r2SCAN gives the (3-2-12) surface of Sr6CaZr(BO3)6 in R-3 (ending in O over O, from the bulk band edges) an electron affinity (EA) of 1.32 eV.